Computed values

formula; symmetry; case; theory; cell volume per atom [A^3/atom]
Sn2HfS4Se2; Cm, no. 8; (001) in-plane biaxial strain of +2.4%; rVV10; 25.4
Al2W; Cmcm, no. 63; -; r2SCAN meta-GGA; 15.0
LiNbO3-type ZnSnO3; R3c; +2.25% uniaxial strain along [0001]; SevenNet-l3i5 (machine-learned potential); 11.9
Al2Ga4PSb5; P3m1, no. 156; -; r²SCAN+SOC; 27.4
LuBa2PO6; Fm-3m, no. 225; -; PBEsol+D3(BJ); 12.3
PtLa2O2; I4/mmm, no. 139; -; AM05; 19.5
Mg2ZnO3; I4/mmm; +1.6% uniaxial strain along [001]; AM05; 9.7
Si6GeCSn4; C2, no. 5; (001) in-plane biaxial strain of +2.4%; HISS; 22.9
Pt2TaSSe5; P3m1, no. 156; (0001) in-plane biaxial strain of +1.6%; HSE06+D3(BJ); 19.9
MoNiCu2; P4mm; -; MACE-MPA-0 (machine-learned potential); 12.7
AlNaCs2Br5F; I4mm, no. 107; -; r2SCAN meta-GGA; 30.0
Zn2SeS; P-4m2, no. 115; (4+4) SL; vdW-DF-C09; 21.5